DFT results

With PET-OMAD-S (machine-learned potential), we obtain for the point defect Si(C) (site 4 of 7) in monoclinic Hf4Zr3C7 in Cm (1 in 21) an energy of substitution of 2.36 eV.